{"compound": "GaCd2CuS4", "space_group": "I-42m", "system": "In replacing Cd (In_{Cd})", "method": "derived from HSE06, and from a hydrogen-like model (on r2SCAN's band mass), and from the study of a defect (r2SCAN, against HSE06's band edges)", "defect formation energy of the ionised donor at the conduction band edge [eV]": 0.81}
{"compound": "P4O6", "space_group": "P21/m", "system": "F on O's site", "method": "derived from HSE06, and from the study of a defect (r2SCAN+rVV10, against HSE06's band edges)", "defect formation energy of the ionised donor at the conduction band edge [eV]": 3.26}
{"compound": "Ag2TiS3", "space_group": "P3", "system": "Cl on S's site", "method": "derived from HSE06, and from the study of a defect (r2SCAN+rVV10, against HSE06's band edges, with one trapped carrier's self-interaction removed)", "defect formation energy of the ionised donor at the conduction band edge [eV]": 0.78}
{"compound": "Cd4Se3S", "space_group": "I-42m", "system": "Br replacing Se (Br_{Se})", "method": "derived from HSE06, and from a hydrogen-like model (on r2SCAN's band mass), and from the study of a defect (r2SCAN, against HSE06's band edges)", "defect formation energy of the ionised donor at the conduction band edge [eV]": 0.40}
{"compound": "ZnIn2SnN4", "space_group": "Pc", "system": "O on N's site", "method": "derived from HSE06, and from a hydrogen-like model (on r2SCAN+rVV10's band mass), and from the study of a defect (r2SCAN+rVV10, against HSE06's band edges)", "defect formation energy of the ionised donor at the conduction band edge [eV]": -0.07}